Calculated properties

formula  symmetry  case  theory  remark  total energy with respect to the R-3m-ordered phase [meV atom⁻¹]
Cu1 In1 Se2  Cmmm  P2/m order with 67% unlike pairs  vdW-DF-C09  doubtful: it includes the strain energy of another functional's geometry  41.35